| crystal | space group | system | functional | remark | result |
|---|---|---|---|---|---|
| (0001) face of beta-Si3N4 bearing 6.0 chlorine atoms and 6.0 NH groups per square nanometer | - | etch step (*N)SiCl3 + Cl2(g) → *NCl + SiCl4(g) (Cl2 breaking the last Si-N back bond; once the site has reacted with 2 HCl), 1.50 nm² surface cell | HSE06-D3(BJ)//r2SCAN+rVV10 | not checked against measurements; includes the strain of a crowded layer | adsorption energy of the pre-reaction complex (negative if exothermic) -0.24 eV; E(separated products) − E(separated reactants) -0.64 eV; reaction energy from separated reactants to adsorbed products -1.07 eV; desorption energy of the gas-phase product 0.44 eV |
| bare Ti(0001) surface | - | ordered monolayer of the phosphonic acid C10H6F17O3P (R-PO(OH)2 → RPO3H* + ½ H2, R = 1H,1H,2H,2H-perfluorodecyl), 2.69 × 10¹⁴ molecules/cm², 1 per cell | optB88-vdW on rev-vdW-DF2 geometries | this kind of calculation missed its lab check; r2SCAN+rVV10's magnetism here may be an artefact; such changes were mostly too negative; noisy by about 0.05 eV; a packing that reacted further is lower, so the layer may not last; without spin, though the layer may be magnetic | work function difference (coated minus uncoated) -0.91 eV |
| 3C-SiC (F-43m) with Be on 3.12% of the C sites (1.5×10²¹ cm⁻³) | - | periodic array of neutral dopants, at the undoped r2SCAN lattice, site symmetry -42m, no spin-orbit coupling | DFT-r2SCAN | not checked against measurements; another form is close in energy, and other methods may prefer it | calculated doped-supercell band gap (filled to empty bands, sampled k-points) 0.190 eV |
| tetragonal O2 Ru1 | P4_2/mnm, No. 136 | P trapped at a vacancy of O, P coordination: 3 O, host Ru off-site | PBEsol on rescaled r2SCAN geometries | not checked against measurements; run without spin, though r2SCAN would give the crystal moments | interstitial P–vacancy binding energy without zero-point correction (positive = attractive) 2.05 eV; zero-point-corrected vacancy binding energy E_bind of interstitial P (ZPE from r2SCAN, positive when binding is favorable) 2.06 eV |
| the gas-phase ion-pair formation e⁻ + SeH(NHtBu) → SeH⁻ + NHtBu⁺ (rearranged) + e⁻ | - | - | r2SCAN-D4//ωB97X-D3(BJ) | not checked against measurements | thermochemical threshold E_th(0 K) 4.98 eV |
| gas-phase reaction SnClF + HF → SnF2 + HCl | - | - | ωB97X-D3(BJ) | - | entropy of activation at 298 K with respect to the free reactants (singlet channel, 1 bar standard state) -138.5 J/(mol K); zero-point vibrational energy contribution to the enthalpy of activation from separated reactants along the singlet path -2.8 kJ mol⁻¹ |
| SiO2(101) (α-cristobalite, 4.9 single silanols/nm²) | - | gain peak (mostly the O-H stretch of hydrogen-bonded OH bonded to Si; the 2nd highest in wavenumber of 3 such) in the infrared difference spectrum (after less before, reacting groups only, field normal to the surface, 20 cm-1 line width) of the step O-H* + Si(nPr)(OMe)3 → O-Si(OMe)3* + C3H8, cell area 1.6 nm² | r2SCAN+rVV10 | such values missed their lab check in r2SCAN+rVV10; the product may have lower forms | ν̃_harm 3571 cm⁻¹ |
| a-In-Zn-O (cation ratio In:Zn = 2:1) | - | In atom (bonded to 4 O; 2.49 Å from the defect) at an O vacancy holding one H (charge +1; as H on metal; the missing O was bonded to 3 In and 1 Zn; nearest metals In at 2.1 Å, Zn at 2.4 Å, In at 2.6 Å, In at 2.7 Å and In at 3.0 Å) | LAK on r2SCAN geometries | such values missed their lab check, which had only other elements; a learned potential made the glass; includes a lasting rearrangement of the glass | C_Q(¹¹⁵In) -327 MHz |